| formula | symmetry | case | theory | remark | result |
|---|---|---|---|---|---|
| zinc-blende CdS | F-43m | +3% biaxial strain in the (001) plane | PBE | - | energy relative to the unstrained structure 6.523 meV atom⁻¹; mean in-plane stress (negative in compression) 1.338 GPa |
| wurtzite ZnS | P63mc | -0.75% biaxial strain in the (0001) plane | PET-OMAD-S (machine-learned potential) | - | energy relative to the unstrained structure 1.096 meV atom⁻¹; mean in-plane stress (negative in compression) -1.232 GPa |
| CdTi | P4/nmm, no. 129 | biaxial ε_∥ = +1%, (001) plane | r2SCAN | doubtful | energy relative to the unstrained structure 1.777 meV atom⁻¹ |
| cubic cadmium fluoride | - | biaxial ε_∥ = +1.6%, (001) plane | PET-OMAD-S (machine-learned potential) | - | energy relative to the unstrained structure 3.915 meV atom⁻¹; mean in-plane stress (negative in compression) 2.966 GPa |
| B2 cobalt aluminide | - | +2% [001] uniaxial strain | SevenNet-l3i5 (machine-learned potential) | - | energy relative to the unstrained structure 2.112 meV atom⁻¹; axial stress under uniaxial loading (tensile positive) 2.882 GPa |
| GaInN2 | R3m, no. 160 | +1% [0001] uniaxial strain | GFN1-xTB (tight binding) | - | energy relative to the unstrained structure 0.528 meV atom⁻¹; axial stress under uniaxial loading (tensile positive) 1.169 GPa |
| AlGaInN3 | P3m1, no. 156 | biaxial ε_∥ = -0.8%, (0001) plane | PET-MAD-S 1.6+D3(BJ) (machine-learned potential) | - | energy relative to the unstrained structure 1.933 meV atom⁻¹; mean in-plane stress (negative in compression) -3.194 GPa |
| L11 CuPt | R-3m, no. 166 | +1.5% [0001] uniaxial strain | SevenNet-0 (machine-learned potential) | - | energy relative to the unstrained structure 2.264 meV atom⁻¹; axial stress under uniaxial loading (tensile positive) 3.358 GPa |